{"compound": "Ir(111), with a quarter layer of O in fcc hollows (2×2)", "system": "surface Ir atom (bonded to 9 Ir, and to Cl of the adsorbate; 1.2 Å below the adsorbate-free surface's top heavy atom; one of 3 alike) beside reacted SiMe2Cl2 (split into C2H6ClSi (on Ir and O) and Cl (on Ir)), coverage 0.98 per nm²", "method": "r²SCAN+rVV10", "remark": "other products may be lower", "shortest Ir–Ir bond [angstrom]": 2.67, "maximum bond distance r_max(Ir–Ir) [angstrom]": 2.75, "d(Ir–Cl_ads) [angstrom]": 2.48}